Q: What does DFT-r2SCAN give for an N vacancy with added 2 H near the interface of Al2O3 on GaN(0001) (0.9 Å into the GaN from interface 2, the N face, (000-1), of GaN against Al2O3) (remark: one site in one model; this method missed its lab check)?
A: The N-H bond length (charge state +3) is 1.014 Å, the harmonic N-H stretch wavenumber (charge state +3) is 3473 cm-1, the anharmonic N-H stretch wavenumber (charge state +3) is 3308 cm-1, the harmonic N-D stretch wavenumber (charge state +3) is 2538 cm-1 and the anharmonic N-D stretch wavenumber (charge state +3) is 2449 cm-1.